Simulation summary

compound  space group  case  method  result
monoclinic Al9CaMn3  C2/m, No. 12  -  r²SCAN  elongation of the equilibrium shape 1.07; flatness of the equilibrium shape 1.02; share of the equilibrium shape on its main form of face 30 %; mean surface energy of the equilibrium shape 1.30 J/m²; formation energy of a 5 nm particle -0.105 eV per atom; sphericity of the equilibrium shape 0.95
rhombohedral scandium chromite  R-3, No. 148  -  HSE  computed least direct gap 4.78 eV
triclinic Ir6O36Sc17Ti  P1, No. 1  -  r²SCAN  energy of formation -3.0 eV/atom
orthorhombic NZnZr3  Cmcm, No. 63  -  r²SCAN  density 6.85 g/cm³; energy above competing phases -55 meV/atom; cohesive energy 5.68 eV/atom; states at Fermi level 0.67 per eV per atom
tetragonal Ge2Ir2La(1 0 1) slab  P4/nmm, No. 129  -  r2SCAN+rVV10  work function 3.4 eV
KSn3Te4  Cmmm  (110) surface  GGA-PBEsol  surface energy 0.2 J/m2
tetragonal AsHgPd5  P4/mmm, No. 123  -  r²SCAN  net moment 0.0 μB/atom
cubic Ag3Pt(2 2 1) slab  Pm-3m, No. 221  -  r²SCAN  surface energy 1.2 J/m2